Computed values

HSE06 on r²SCAN geometries run on amorphous In-Ga-Zn oxide (In:Ga:Zn = 4:1:1), O atom (bonded to 4 In; to 3 In without the defect; 2.67 Å from the defect) at an O vacancy holding one H (charge +1; as H on metal; the missing O was bonded to 4 In; nearest metals In at 2.0 Å, In at 2.1 Å, In at 2.2 Å, In at 2.8 Å and In at 3.7 Å) (remark: such values missed their lab check; a learned potential made the glass) finished: quadrupole coupling C_Q of ¹⁷O = -2.75 MHz
rev-vdW-DF2//r²SCAN+rVV10 run on F-covered monoclinic HfO2(-111), 18.3 F atoms/nm², reaction Hf(CH3COO)3* + F* → Hf vacancy + HfF(CH3COO)3(g) at a top Hf atom (originally bonded to already come out onto the surface, 6.3 Å from its site, and has 6 F), in a rebuilt form of the surface, 1.31 nm² cell (remark: not checked against measurements; includes a rearrangement of the surface; the surface has many rebuilt forms, and lower ones may exist; the surface is metastable, as it has a lower form) finished: desorption energy of the etch product = 3.43 eV
LAK on r²SCAN geometries run on amorphous In-Ga-Zn-O (In:Ga:Zn = 2:1:1), O atom (bonded to 2 In, 1 Ga and 1 Zn; 2.83 Å from the defect) at interstitial H (charge -1; as H on metal; nearest metals In at 1.8 Å, Ga at 2.6 Å, Zn at 2.7 Å, Zn at 2.7 Å and In at 2.7 Å) (remark: such values missed their lab check; a learned potential made the glass; usually not the lowest form at this charge; includes a lasting rearrangement of the glass) finished: quadrupole coupling C_Q of ¹⁷O = 3.85 MHz
r²SCAN + Boltzmann transport with a constant relaxation time run on hexagonal ScCuSi (P-62m), r2SCAN structure (remark: this method missed its lab check on Hall coefficients for a constant mean free path; so anisotropic that a polycrystal's value can lie far from the mean) finished: ordinary weak-field Hall coefficient at 295 K (negative if electron-like) (field along a) = -4.92 ×10⁻¹⁰ m³/C, ordinary weak-field Hall coefficient at 295 K (negative if electron-like) (field along c) = 27.7 ×10⁻¹⁰ m³/C, ordinary weak-field Hall coefficient at 295 K (negative if electron-like) (averaged over directions) = 5.95 ×10⁻¹⁰ m³/C